Compound & Symmetry & System & Functional & Remark & Formation energy [eV per atom] \\
\hline
Ti3Mo & Amm2 & - & r2SCAN meta-GGA & - & -0.01 \\
BaAg2SiS3Se & P1 & - & AM05 & - & -0.84 \\
RuNi2Cu & P-6m2 & - & DFT (PBEsol) & - & 0.10 \\
NaLiZnSe2 & P3m1 & - & SCAN+rVV10 & - & -1.14 \\
Ag5H4F & R-3m & - & PBEsol+D3(BJ) & doubtful: it includes the strain energy of another functional's geometry & 0.03 \\
Sn4ZnSe5 & I4 & - & PET-OMAD-S (machine-learned potential) & - & -0.42 \\
TiCuCoAl & F-43m & - & r2SCAN meta-GGA & doubtful: a missing or small moment may come from starting with too little spin, or none & -0.39 \\
RbNaH2Cl4 & I422 & - & PBEsol+D3(BJ) & - & -1.58 \\
ScAgAl & P-6m2 & - & DFT (PBEsol) & - & -0.41 \\
Rh5Zn & P4/mmm & - & DFT (PBEsol) & - & -0.08 \\
NaGaSe2 & I-42d & - & DFT (PBEsol) & - & -0.83 \\
ZrPSe & Immm & - & HSE06 hybrid DFT & - & -1.31 \\
NaLi3Sr2S4 & Cm & - & DFT-LDA & doubtful: it includes the strain energy of another functional's geometry & -1.71 \\
Ca2PtH4 & I4/mmm & - & BEEF-vdW & - & -0.60 \\
TaAu & P4/mmm & superlattice with a 3 + 3 repeat & DFT-LDA & - & -0.13 \\
Hf2S3Se & Pm & - & vdW-DF3-opt1 & - & -1.66 \\
Mg4STeSe2 & Amm2 & - & LDA+SOC & - & -1.17 \\
MgPdAgIn & F-43m & - & MACE-MPA-0 (machine-learned potential) & - & -0.42 \\
WIr3 & Pm-3m & - & HSE06 hybrid DFT & - & -0.34 \\
Ba5AsP7 & Cm & - & r2SCAN+D4 & doubtful: it includes the strain energy of another functional's geometry & -1.01 \\
Fe3PdB2 & Fmm2 & - & DFT (PBEsol) & - & -0.20 \\
BaLaPd2Ga2 & P-3m1 & - & PET-MAD-S 1.6 (machine-learned potential) & - & -0.80 \\
Cd2MnTe3 & P6_3mc & - & DFT (PBEsol) & not the ground state & -0.21 \\
MoNiAl2 & Fm-3m & - & AM05 & - & -0.20 \\
ZnAlGaSe2STe & P1 & - & optB88-vdW & - & -0.80 \\
YGa4ScN6 & P3m1 & - & DFT-LDA & doubtful: it includes the strain energy of another functional's geometry & -1.08 \\
Sb3AsO4F4 & P1 & - & r2SCAN+D3(BJ)-ATM & - & -1.85 \\
Ga2AlNSb2 & Imm2 & - & PET-OMat-S (machine-learned potential) & - & -0.13 \\
Ta2WMo & Fm-3m & - & PET-OMat-S (machine-learned potential) & - & -0.13 \\
Ti8Mo2NiPd & I4/mmm & - & OFR2 & doubtful: it includes the strain energy of another functional's geometry & -0.18 \\
CdHgSe2 & Cm & - & r2SCAN meta-GGA & - & -0.50 \\
MgYAgAu & I4/mmm & - & OFR2 & - & -0.49 \\